Calculated properties

Compound  Space group  Case  Functional  Remark  Result  lab value
Sr2CaTa3O9  Cmmm  -  DFT-PBE  -  volume 13.3 Å³/atom  -
tetragonal WGa3  I4/mmm  -  DFT-PBE  -  volume 15.6 Å³/atom  -
LaFeSi  P4/nmm  -  DFT-PBE  -  volume 20.4 Å³/atom  -
trigonal Hg4SSe2Te  P3m1  -  PBE0  doubtful: the k-mesh, or the interpolation on it, may be too coarse  calculated band gap 0.70 eV  -
rhombohedral In4P2BiSb  R3m  -  DFT-PBEsol  -  volume 30.5 Å³/atom  -
Bi2Te2Se  -  ultrathin sheet, biaxially strained in plane by +1%  HSE06@PBE  -  calculated smallest direct gap 1.640 eV  -
cubic SrTiO3  Pm-3m  (001)-plane biaxial strain: +1%  DFT-HSE06  -  calculated smallest direct gap 3.631 eV  unstrained SrTiO3 (Pm-3m): smallest direct gap 3.74 eV (photoelectrolysis quantum efficiency)
tetragonal Ti2CSe2  I4/mmm  -  rVV10  -  bulk modulus 52 GPa  -
monoclinic Zr4Ir7Co  C2/m  -  DFT-PBEsol  -  volume 16.1 Å³/atom  -
tetragonal LaLuAl2O6  P4/mmm  -  SevenNet-l3i5 (machine-learned potential)  -  lowest optical phonon at the zone centre (negative if imaginary) -117.6 cm⁻¹  -
Cd6SeSTe4  P3  -2.4% uniaxial strain along [1-100]  DFT-r2SCAN  -  mean electron mass 0.10 m_e  -
WSeTe  -  sheet  PW91  -  density of states within about 0.2 eV of the Fermi level 0.253 states/eV per atom  -
tetragonal LaMnFeGe2  I-4m2  -  DFT-PBE  doubtful  lattice constant a 4.120 Å; lattice constant c 10.66 Å; density 7.250 g/cm³; mean distance to the nearest neighbour 2.586 Å; shortest distance from Ge to its first shell of neighbours 2.426 Å; longest distance from Ge to its first shell of neighbours 2.426 Å  -
tetragonal In3PAs2  I-4m2  -  DFT (LDA)  -  energy relative to the C2221 order 1.745 meV/atom  -
Nb3WMo3  R3m  -  DFT-PBEsol  -  energy of formation 0.31 eV/atom  -
orthorhombic TaNbAsP  Imm2  uniaxial [100] strain of +1.5%  PET-MAD-S 1.6 (machine-learned potential)  -  volume 16.8 Å³/atom  -
monoclinic Zn2GaAl3O8  Cm  uniaxial [001] strain of -3%  HSE06@PBE  -  calculated smallest direct gap 4.024 eV  -
hexagonal GdPtAu3B  P6/mmm  -  PBE+U  -  net moment 1.24 μB/atom  -
rhombohedral GaNbCGe  R3m  in the GaVCGe lattice  DFT-PBE  -  mean distance to the nearest neighbour 2.095 Å; mean distance from the Nb site to its 3 nearest neighbours 2.036 Å  -
trigonal Sc2GaN3  P-3m1  -  DFT-PBE  doubtful: it includes the strain energy of another functional's geometry  energy of formation -1.25 eV/atom  -
B2NP  P3m1  -  DFT (LDA)  -  calculated smallest direct gap 1.097 eV  -
tetragonal Ge3SSeTe  I4mm  -  PET-OMat-S (machine-learned potential)  -  volume 24.2 Å³/atom  -
orthorhombic TiGeO4  Cmmm  under 7.5 GPa pressure  CHGNet 0.3.0 (machine-learned potential)  -  volume 9.9 Å³/atom  -
orthorhombic LiFeZr2O6  Pmm2  under 8 GPa pressure  DFT-r2SCAN  -  lattice constant a 3.439 Å; lattice constant b 8.697 Å; lattice constant c 3.970 Å; density 4.771 g/cm³; mean distance to the nearest neighbour 1.985 Å; mean distance from the Zr site to its 6 nearest neighbours 2.146 Å  -